crystal; symmetry; theory; static permittivity
BeNNa; Cmce; r2SCAN meta-GGA; 8.7